Within r²SCAN+rVV10, Rb2W3Mo3S6 (P-6, hexagonal) is found to have a net magnetization of 0.00 μB per atom.